Calculations on the band of the O-H stretch of OH bonded to two Zn (one mode per cell) at the reacting site before the step O-H* + AlMe3 → O-AlMe2* + CH4 on InGaZnO4 (amorphous, surface OH: 6.9 nm⁻²) (lateral cell size 1.2 nm²) with rev-vdW-DF2 (remark: one small patch, and a learned potential made the glass) yield a mean internuclear distance r of the bonds taking part in the stretch of 0.982 Å. Calculations on the band of the Si-O stretch of O bonded to Hf and Si (mixed with the Hf-O stretch of O bonded to Hf and Si; one mode per cell) at the reacting site before the step O-Hf(C5H5)2Cl* + H2O → O-Hf(C5H5)2(OH)* + HCl (earlier: HfCp2Cl2 binds at O-H and loses Cl as HCl) on hydroxylated α-cristobalite SiO2(101) (single silanols, 4.9 OH/nm²) (lateral cell size 1.6 nm²) with r²SCAN+rVV10 yield a mean internuclear distance r of the bonds taking part in the stretch of 1.603 Å, an interatomic force constant along the bond axis, from the Cartesian Hessian of 26.4 eV/Å² and a weight of the assigned motion in the band of 68 %. Calculations on the band of the Al-O stretch of OH bonded to two Al (mixed with the Al-O stretch of OH bonded to two Al and Ti; the lower in wavenumber of 2 such; one mode per cell) at the reacting site after the step O-SiMe3* + TiCl4 → O-TiCl3* + SiMe3Cl (earlier: SiMe3(NMe2) binds at O-H and loses NMe2 as HNMe2) on hydroxylated α-Al2O3(0001), with 15.3 bridging OH per nm² (1.4 nm² cell) with rev-vdW-DF2 (remark: the product may have lower forms) yield a mean internuclear distance r of the bonds taking part in the stretch of 1.852 Å. Calculations on the band of the symmetric N-C stretch of CH3 bonded to N (one mode per cell) at the reacting site before the step SiMe3* → SiMe2* + Me* (earlier: SiMe3(NMe2) dissociates at its bond to NMe2) on clean (0001) surface of ruthenium (lateral cell size 1.0 nm²) with r²SCAN+rVV10 yield a mean internuclear distance r of the bonds taking part in the stretch of 1.462 Å and an interatomic force constant along the bond axis, from the Cartesian Hessian of 18.5 eV/Å².